{"compound": "orthorhombic TiPt₆Cu₅", "space_group": "Cmmm", "method": "r2SCAN", "calculated bandgap [eV]": 0.00}
{"compound": "rhombohedral Lu₁₃Ni₆In", "space_group": "R3̄m", "method": "r2SCAN", "cell volume per atom [Å3/atom]": 22.0}